Simulation summary

DFT-r2SCAN predicts that an H at an O vacancy site in amorphous In Ga oxide with In and Ga in the atomic ratio 1:2 (charge +1, with H bonded to In at 1.85 Å, Ga at 1.87 Å, and 2.51 Å from the nearest O) (remark: a learned potential made the glass; this method's wavenumbers just missed their lab check) has a highest hydrogen mode frequency, harmonic of 1512 cm⁻¹ and a Bader atomic charge of H of -0.48 e.
DFT-r2SCAN predicts that an O vacancy holding one H in amorphous InGaZnO4 (charge -1, with H bonded to Ga at 1.61 Å, Zn at 2.02 Å, and 2.74 Å from the nearest O) (remark: a learned potential made the glass; this method's wavenumbers just missed their lab check) has a highest hydrogen mode frequency, harmonic of 1714 cm⁻¹ and a Bader atomic charge of H of -0.45 e.
DFT-r2SCAN gives H interstitial in amorphous In-Ga-Zn-O (In:Ga:Zn = 1:4:1) (charge -1, with H bonded to Ga at 1.77 Å, In at 1.87 Å, Ga at 2.16 Å, and 2.33 Å from the nearest O) (remark: a learned potential made the glass; this method's wavenumbers just missed their lab check) a highest hydrogen mode frequency, harmonic of 1630 cm⁻¹ and a Bader atomic charge of H of -0.50 e.
DFT-r2SCAN gives an H at an O vacancy site in amorphous Ga Zn oxide with Ga and Zn in the atomic ratio 1:5 (charge -1, with H bonded to Zn at 1.77 Å, Zn at 1.80 Å, and 2.60 Å from the nearest O) (remark: a learned potential made the glass; this method's wavenumbers just missed their lab check) a highest hydrogen mode frequency, harmonic of 1071 cm⁻¹ and a Bader atomic charge of H of -0.46 e.
DFT-r2SCAN gives an H at an O vacancy site in amorphous Ga Zn oxide with Ga and Zn in the atomic ratio 1:1 (charge -1, with H bonded to Ga at 1.65 Å, Zn at 1.84 Å, and 2.63 Å from the nearest O) (remark: a learned potential made the glass; this method's wavenumbers just missed their lab check) a highest hydrogen mode frequency, harmonic of 1578 cm⁻¹ and a Bader atomic charge of H of -0.50 e.
DFT-r2SCAN predicts that an H at an O vacancy site in amorphous Ga Zn oxide with Ga and Zn in the atomic ratio 2:1 (charge -1, with H bonded to Zn at 1.73 Å, Ga at 1.76 Å, and 2.48 Å from the nearest O) (remark: a learned potential made the glass; this method's wavenumbers just missed their lab check) has a highest hydrogen mode frequency, harmonic of 1325 cm⁻¹ and a Bader atomic charge of H of -0.48 e.
DFT-r2SCAN gives H interstitial in amorphous In-Ga-Zn-O (In:Ga:Zn = 10:1:1) (charge -1, with H bonded to In at 1.80 Å, and 2.53 Å from the nearest O) (remark: a learned potential made the glass; this method's wavenumbers just missed their lab check) a highest hydrogen mode frequency, harmonic of 1478 cm⁻¹ and a Bader atomic charge of H of -0.41 e.
DFT-r2SCAN predicts that an H at an O vacancy site in amorphous In Ga oxide with In and Ga in the atomic ratio 3:1 (charge -1, with H bonded to Ga at 1.64 Å, In at 2.25 Å, and 2.69 Å from the nearest O) (remark: a learned potential made the glass; this method's wavenumbers just missed their lab check) has a highest hydrogen mode frequency, harmonic of 1584 cm⁻¹ and a Bader atomic charge of H of -0.49 e.
DFT-r2SCAN gives H interstitial in amorphous In-Zn-O (In:Zn = 1:3) (charge -1, with H bonded to Zn at 1.67 Å, Zn at 1.71 Å, and 2.45 Å from the nearest O) (remark: a learned potential made the glass; this method's wavenumbers just missed their lab check) a highest hydrogen mode frequency, harmonic of 1611 cm⁻¹ and a Bader atomic charge of H of -0.45 e.
DFT-r2SCAN predicts that an H at an O vacancy site in amorphous In Ga oxide with In and Ga in the atomic ratio 1:5 (charge +1, with H bonded to Ga at 1.59 Å, and 2.59 Å from the nearest O) (remark: a learned potential made the glass; this method's wavenumbers just missed their lab check) has a highest hydrogen mode frequency, harmonic of 1794 cm⁻¹ and a Bader atomic charge of H of -0.45 e.
DFT-r2SCAN predicts that H interstitial in amorphous In-W-O (In:W = 14:1) (charge -1, with H bonded to In at 1.84 Å, In at 1.88 Å, and 2.49 Å from the nearest O) (remark: a learned potential made the glass; this method's wavenumbers just missed their lab check) has a highest hydrogen mode frequency, harmonic of 1588 cm⁻¹ and a Bader atomic charge of H of -0.42 e.
DFT-r2SCAN predicts that V_O containing one H in amorphous In_1Ga_3Zn_6O_x (charge -1, with H bonded to Ga at 1.56 Å, and 2.71 Å from the nearest O) (remark: a learned potential made the glass; this method's wavenumbers just missed their lab check) has a highest hydrogen mode frequency, harmonic of 1913 cm⁻¹ and a Bader atomic charge of H of -0.40 e.
DFT-r2SCAN gives interstitial H in amorphous In-Ga-Zn oxide (In:Ga:Zn = 2:2:1) (charge -1, with H bonded to Ga at 1.67 Å, Zn at 1.68 Å, and 2.42 Å from the nearest O) (remark: a learned potential made the glass; this method's wavenumbers just missed their lab check) a highest hydrogen mode frequency, harmonic of 1672 cm⁻¹ and a Bader atomic charge of H of -0.46 e.
DFT-r2SCAN predicts that H interstitial in amorphous In-Ga-Zn-O (In:Ga:Zn = 1:3:2) (charge -1, with H bonded to Zn at 1.67 Å, In at 1.81 Å, and 2.48 Å from the nearest O) (remark: a learned potential made the glass; this method's wavenumbers just missed their lab check) has a highest hydrogen mode frequency, harmonic of 1633 cm⁻¹ and a Bader atomic charge of H of -0.39 e.
DFT-r2SCAN predicts that an O vacancy holding one H in amorphous In2O3 (charge +1, with H bonded to In at 1.98 Å, In at 2.18 Å, and 2.75 Å from the nearest O) (remark: a learned potential made the glass; this method's wavenumbers just missed their lab check) has a highest hydrogen mode frequency, harmonic of 1071 cm⁻¹ and a Bader atomic charge of H of -0.51 e.
DFT-r2SCAN gives an H at an O vacancy site in amorphous Ga Zn oxide with Ga and Zn in the atomic ratio 1:2 (charge +1, with H bonded to Zn at 1.66 Å, Zn at 1.78 Å, and 2.53 Å from the nearest O) (remark: a learned potential made the glass; this method's wavenumbers just missed their lab check) a highest hydrogen mode frequency, harmonic of 1453 cm⁻¹ and a Bader atomic charge of H of -0.45 e.
DFT-r2SCAN gives interstitial H in amorphous Ga-Zn oxide (Ga:Zn = 5:1) (charge -1, with H bonded to Ga at 1.57 Å, Ga at 2.10 Å, and 2.46 Å from the nearest O) (remark: a learned potential made the glass; this method's wavenumbers just missed their lab check) a highest hydrogen mode frequency, harmonic of 1873 cm⁻¹ and a Bader atomic charge of H of -0.44 e.
DFT-r2SCAN gives an H at an O vacancy site in amorphous In Ga oxide with In and Ga in the atomic ratio 1:1 (charge +1, with H bonded to In at 1.91 Å, In at 2.13 Å, In at 2.44 Å, and 2.61 Å from the nearest O) (remark: a learned potential made the glass; this method's wavenumbers just missed their lab check) a highest hydrogen mode frequency, harmonic of 1294 cm⁻¹ and a Bader atomic charge of H of -0.49 e.
DFT-r2SCAN gives an H at an O vacancy site in amorphous Sn Zn oxide with Sn and Zn in the atomic ratio 1:2 (charge -1, with H bonded to Zn at 1.67 Å, Zn at 1.70 Å, Zn at 2.19 Å, and 2.49 Å from the nearest O) (remark: a learned potential made the glass; this method's wavenumbers just missed their lab check) a highest hydrogen mode frequency, harmonic of 1416 cm⁻¹ and a Bader atomic charge of H of -0.41 e.
DFT-r2SCAN gives V_O containing one H in amorphous In_1Ga_2Zn_1O_x (charge +1, with H bonded to Ga at 1.61 Å, In at 2.00 Å, and 2.59 Å from the nearest O) (remark: a learned potential made the glass; this method's wavenumbers just missed their lab check) a highest hydrogen mode frequency, harmonic of 1748 cm⁻¹ and a Bader atomic charge of H of -0.46 e.
DFT-r2SCAN predicts that V_O containing one H in amorphous In_5Ga_1Zn_3O_x (charge +1, with H bonded to In at 1.95 Å, In at 2.05 Å, In at 2.19 Å, and 2.69 Å from the nearest O) (remark: a learned potential made the glass; this method's wavenumbers just missed their lab check) has a highest hydrogen mode frequency, harmonic of 1210 cm⁻¹ and a Bader atomic charge of H of -0.48 e.
DFT-r2SCAN predicts that H interstitial in amorphous In-Ga-Zn-O (In:Ga:Zn = 3:1:2) (charge -1, with H bonded to Zn at 1.66 Å, In at 1.98 Å, and 2.50 Å from the nearest O) (remark: a learned potential made the glass; this method's wavenumbers just missed their lab check) has a highest hydrogen mode frequency, harmonic of 1403 cm⁻¹ and a Bader atomic charge of H of -0.42 e.
DFT-r2SCAN predicts that H interstitial in amorphous In-Sn-Zn-O (In:Sn:Zn = 3:1:2) (charge -1, with H bonded to Zn at 1.65 Å, Sn at 1.76 Å, and 2.37 Å from the nearest O) (remark: a learned potential made the glass; this method's wavenumbers just missed their lab check) has a highest hydrogen mode frequency, harmonic of 1974 cm⁻¹ and a Bader atomic charge of H of -0.41 e.
DFT-r2SCAN predicts that an H at an O vacancy site in amorphous In Zn oxide with In and Zn in the atomic ratio 1:1 (charge +1, with H bonded to In at 1.87 Å, In at 2.08 Å, In at 2.43 Å, and 2.54 Å from the nearest O) (remark: a learned potential made the glass; this method's wavenumbers just missed their lab check) has a highest hydrogen mode frequency, harmonic of 1423 cm⁻¹ and a Bader atomic charge of H of -0.49 e.